Computed values

Calculations on an Ir1 Sb2 Sc6(10-10) slab (No. 189) (thickness t = 13.2 Å) with HSE12 yield a calculated band gap of 0.00 eV. With r²SCAN+SOC, we obtain for an Au4 Ca5 Ge1(101) slab (No. 123) (thickness t = 10.4 Å) a calculated band gap of 0.00 eV. Calculations on an Ir3 Mg2 Zr1(010) slab (No. 65) (thickness t = 13.4 Å) with DFT (LDA) yield a calculated band gap of 0.00 eV. Calculations on a Co1 Ni4(100) slab (No. 87) (thickness t = 8.2 Å) with HISS yield a calculated band gap of 0.00 eV. With HISS, we obtain for a two-dimensional structure of As1 Cl1 Se1 (No. 186) (3-layer) a calculated band gap of 0.00 eV. With DFT-r2SCAN, we obtain for the (11-20) surface of TiSiC2 (P3m1) (4.9 Å film) a calculated band gap of 0.58 eV. With DFT-HSE06, we obtain for a sheet of TaMn2S6 (C2/m) (2 layers) a calculated band gap of 0.00 eV. With DFT-HSE06, we obtain for a F3 In1 Li1(001) slab (No. 2) (thickness t = 13.2 Å) a calculated band gap of 0.00 eV.